We ran r2SCAN on Sn4RuP4 (space group P1) and found that its CBM effective mass is 0.25 m0. When Rb2SnZn2Te4 (space group C2/m) is calculated with r2SCAN (remark: doubtful), the CBM effective mass is 0.38 m0. We ran HSE06+D3(BJ) on monoclinic PtSnS2Se2 (space group C2/m) and found that its CBM effective mass is 0.41 m0. We ran r2SCAN on tetragonal Al2Ga3YN6 (space group P-4m2) and found that its CBM effective mass is 0.29 m0. When tetragonal Pt2Na3KH4 (space group P-4m2) is calculated with MGGAC, the CBM effective mass is 0.38 m0. When Cs2OsO2F4 (space group C2/m) is calculated with AM05 (remark: doubtful), the CBM effective mass is 3.99 m0. When NbBiO5 (space group P4/n) is calculated with LDA (remark: doubtful: the gap is so narrow that the bands may be inverted), the CBM effective mass is 0.44 m0. We ran r2SCAN on Al3GaGeAs2Se (space group Cm) and found that its CBM effective mass is 0.35 m0. When orthorhombic Ga3In2Sb5 (space group Imm2) is calculated with mTASK, the CBM effective mass is 0.02 m0. We ran LDA on tetragonal LaSi2NbO8 (space group I-4m2) (remark: doubtful) and found that its CBM effective mass is 3.13 m0. We ran r²SCAN+rVV10 on rhombohedral Zn4PbS2Se3 (space group R3m) and found that its CBM effective mass is 0.98 m0. We ran PBEsol on trigonal ZrSc2SrO6 (space group P-3m1) and found that its CBM effective mass is 1.08 m0. When monoclinic La4S2TeSeH4 (space group C2/m) is calculated with HSE12, the CBM effective mass is 0.32 m0. We ran PBEsol on monoclinic ScLuRb2S4 (space group P2/m) (remark: doubtful) and found that its CBM effective mass is 0.59 m0. When monoclinic YLi2SbSe4 (space group P2/m) is calculated with r²SCAN+D3(BJ)-ATM (remark: doubtful), the CBM effective mass is 0.34 m0. When monoclinic Y2LaCs3S6 (space group Cm) is calculated with r2SCAN (remark: doubtful), the CBM effective mass is 0.61 m0. When trigonal Al2GaScN4 (space group P3m1) is calculated with PBEsol, the CBM effective mass is 0.93 m0. When monoclinic HfAg2Br2Cl4 (space group C2/m) is calculated with rVV10, the CBM effective mass is 0.65 m0. When CdTa2O6 (space group Imm2) is calculated with PBEsol (remark: doubtful), the CBM effective mass is 0.55 m0. When tetragonal LaSi2TaO8 (space group I-4) is calculated with r2SCAN (remark: doubtful), the CBM effective mass is 3.99 m0. We ran PBEsol on Sr4Zr3PbO12 (space group P-1) and found that its CBM effective mass is 0.50 m0. When orthorhombic Cd4PbSe5 (space group Imm2) is calculated with PBEsol+D3(BJ), the CBM effective mass is 0.53 m0. When Cd2AsI (space group I-42d) is calculated with HISS, the CBM effective mass is 0.13 m0. We ran r²SCAN+D3(BJ) on monoclinic Ga2In2S3Se (space group Cm) and found that its CBM effective mass is 0.19 m0. We ran PBEsol on RbSrSb (space group P4/nmm) and found that its CBM effective mass is 0.21 m0. When Cd4SbAsCl2 (space group I-4) is calculated with PBEsol, the CBM effective mass is 0.07 m0. We ran r2SCAN on rhombohedral Mg4HgSTe4 (space group R3m) and found that its CBM effective mass is 0.14 m0. We ran PBEsol on rhombohedral Al3GaSbAs3 (space group R3m) and found that its CBM effective mass is 0.31 m0. When cubic NbAlO4 (space group F-43m) is calculated with PBEsol, the CBM effective mass is 2.30 m0. When tetragonal Al3BN2P2 (space group P-4m2) is calculated with PBEsol+D3(BJ) (remark: doubtful: the gap is so narrow that the bands may be inverted), the CBM effective mass is 0.37 m0. When Li2ScO2F (space group P-3m1) is calculated with PBEsol, the CBM effective mass is 1.27 m0. We ran PBEsol on triclinic CdZnMg4Se6 (space group P1) and found that its CBM effective mass is 0.16 m0.